First-principles data

r2SCAN+rVV10 run on TiPtSTe3 (Pm, No. 6), 2D form, 2L finished: density of electronic states g(E) within roughly 0.2 eV on either side of the Fermi level = 0.184 states/eV per atom
HSE06+D3(BJ)-ATM run on 2H-GaCuO2 (P6_3/mmc, No. 194), neutral O vacancy, 32-atom simulation cell finished: theoretical width of the largest electronic gap close to EF = 2.240 eV, theoretical energy separation between the highest filled and lowest empty states = 2.240 eV; vs measured: undoped GaCuO2 (delafossite): optical gap 3.6 eV (direct absorption edge)
r2SCAN run on Pd, (10-10) film, about 14 Å thick, with Ag for the outermost Pd finished: density of electronic states g(E) within roughly 0.2 eV on either side of the Fermi level = 1.760 states/eV per atom
PBE run on Ta2CuPtAl4 (Cmmm, No. 65) finished: density = 9.511 g/cc, mean distance to the closest neighbouring atom = 2.743 angstrom, mean interatomic distance between copper and its 12 nearest neighbouring atoms = 2.827 angstrom, mean interatomic distance between platinum and its 12 nearest neighbouring atoms = 2.826 angstrom
HSE06 run on Bi2InSbTe6, 2D form (remark: doubtful) finished: CBM depth below vacuum = 4.61 eV
r2SCAN+rVV10 run on LuAl3 (P6_3/mmc, No. 194) finished: density of electronic states g(E) within roughly 0.2 eV on either side of the Fermi level = 0.329 states/eV per atom
r2SCAN+rVV10 run on Ti2SeS2Te (P3m1) (remark: doubtful: it includes the strain energy of another functional's geometry) finished: formation energy from the elements = -1.17 eV/atom
PBE run on PdNiGe2 (Pmn2_1, No. 31), (100) surface plane, 7.0 Å thin film finished: vacuum work function = 4.51 eV
PET-OMat-S (machine-learned potential) run on rock-salt lead selenide, Sb dopant on a Pb site, site fraction 1/16 finished: ΔE_sub = 1.00 eV
PBE+D3(BJ) run on TaMoS4 (P-6m2, No. 187) finished: elastic modulus C44 = 13.43 GPa
PBEsol run on Y2CoAgSb2 (R3m, No. 160), Pt dopant on an Ag site, site fraction 1/4 finished: ΔE_sub = -1.40 eV
PBE run on ordered GaP0.8Sb0.2 (Imm2, No. 44) finished: unit-cell parameter a = 3.990 angstrom, unit-cell edge length b = 19.96 angstrom, unit-cell edge length c = 5.631 angstrom, density = 4.400 g/cc, mean distance to the closest neighbouring atom = 2.409 angstrom, mean interatomic distance between gallium and its 4 nearest neighbouring atoms = 2.446 angstrom
PBE run on PbSiGe2 (P3m1), (11-20) surface, 4.2 Å film finished: E_surf = 0.53 J/m2
PBE+D3(BJ) run on ordered W0.5Mo0.5SSe (P3m1, No. 156), Cl dopant on a S site (next to 3 Mo), -1.5% biaxial strain in the (0001) plane, 1/8 doping (remark: doubtful) finished: cell spin magnetic moment = 0.103 μ_B, max. atomic spin moment ms = 0.023 μ_B
PBE0@PBE run on GaAlAs2 (C2), (100) surface, 8.1 Å film finished: IP = 5.92 eV
PBE run on TiNbSiGe (Cm, No. 8), Ta dopant on a Ti site, site fraction 1/8 finished: density of electronic states g(E) within roughly 0.4 eV on either side of the Fermi level = 0.535 states/eV per atom
PBE run on Co2CdSi (P4/mmm, No. 123) finished: elastic modulus C13 = 104.6 GPa, elastic modulus C33 = 222.7 GPa, elastic modulus C44 = 79.63 GPa, isotropic Poisson ratio (VRH) = 0.291, polycrystalline longitudinal sound velocity = 5.553 km s⁻¹, shear sound speed (polycrystalline) = 3.013 km s⁻¹
r2SCAN run on In2GaAl3Sb6 (C2, No. 5) finished: effective mass of electrons = 0.05 m0
PBE run on ordered Ge0.5Si0.5O2 (P2_1, No. 4) finished: mean interatomic distance between germanium and its 4 nearest neighbouring atoms = 1.761 angstrom
PBE run on Na4ZrCO6 (C2, No. 5) finished: unit-cell parameter a = 11.14 angstrom, unit-cell edge length b = 6.020 angstrom, unit-cell edge length c = 6.304 angstrom, density = 2.734 g/cc, mean distance to the closest neighbouring atom = 1.832 angstrom, interaxial angle β in the conventional cell = 123.2 °
PBEsol run on Al6S7 (P2_1/m, No. 11) finished: formation energy from the elements = -0.88 eV/atom
MS2 run on CSi3 (R3m, No. 160) finished: density of electronic states g(E) within roughly 0.2 eV on either side of the Fermi level = 0.200 states/eV per atom, average Fermi velocity = 7.902 10⁵ m/s
PW91 run on lithium thiophosphate (Li3PS4) (I-42m, No. 121), (100) surface plane, 5.5 Å thin film finished: theoretical lowest direct bandgap = 2.736 eV
RPBE run on nickel disilicide (NiSi2) (Fm-3m, No. 225), neutral Ni-on-Si antisite, 24-atom simulation cell finished: density of electronic states g(E) within roughly 0.4 eV on either side of the Fermi level = 0.334 states/eV per atom